DFT results

* Pbca zinc monoantimonide (100)/Fd-3m silicon (110), lattice match 2: r²SCAN+rVV10 with HSE06 band edges VBO (ZnSb relative to Si) 0.270 eV, CBO (ZnSb relative to Si) -0.182 eV